Calculated properties

Formula & Symmetry & System & Functional & Remark & Result & observed \\
\hline
monoclinic ordered W0.5Mo0.5Te2 & P2_1/m & P replacing Te (site 4 of 4), with 3.12% phosphorus & PBE+D3(BJ) & - & mean density of states in a window of roughly ±0.4 eV centred on EF 0.327 states/eV per atom & - \\
tetragonal IrPd & P4/mmm & (110) slab, 9.7 Å thick & DFT-PBE & - & mean density of states in a window of roughly ±0.2 eV centred on EF 1.526 states/eV per atom & - \\
monoclinic Nb3Al8 & C2/m & Ge replacing Al (site 2 of 4), on 1 of 24 sublattice sites & DFT-PBE & - & mean density of states in a window of roughly ±0.4 eV centred on EF 0.437 states/eV per atom & - \\
zinc-blende AlAs & F-43m & (110) surface, 10.1 Å film & DFT-PBE & - & ionisation energy 5.3 eV & AlAs (F-43m): ionisation energy = 6 eV \\
monoclinic TaTe2 & C2/m & - & r2SCAN+D3(BJ) & - & mean spacing of neighbouring layers 6.743 Å & - \\
MnP-type PdSi & - & (010) slab, 5.2 Å thick & DFT-PBE & doubtful: it includes the strain energy of another functional's geometry & E_surf 1.4 J/m^2 & - \\
CaNi2P2 & I4/mmm & (100) surface, 3.9 Å film & DFT-PBEsol & - & mean density of states in a window of roughly ±0.2 eV centred on EF 0.309 states/eV per atom & - \\
tetragonal ordered FeS0.5Se0.5 & P4mm & two-dimensional (2D) nanosheet, 1-layer & DFT (LDA) & doubtful: it includes the strain energy of another functional's geometry & E_form -0.4 eV/atom & - \\
ordered Sn0.75Ge0.25C & - & two-dimensional (2D) nanosheet & DFT-PBE & - & average in-plane Young's modulus Y2D 106.9 N/m & - \\
triclinic HgZnSnSe3S & P1 & - & DFT-HSE06 & - & calculated energy band gap 1.7 eV & - \\
Ta2As3P & Cm & (010) surface, 10.0 Å film & DFT-PBEsol & - & E_surf 1.9 J/m^2 & - \\
orthorhombic Y2ScInN4 & Pmmm & Si replacing N (next to 2 In, 2 Sc and 2 Y), on 1 of 16 sublattice sites & DFT-PBE & - & calculated maximum gap around the Fermi energy 0.288 eV; calculated energy of the lowest unoccupied state relative to the highest occupied state 0.000 eV & - \\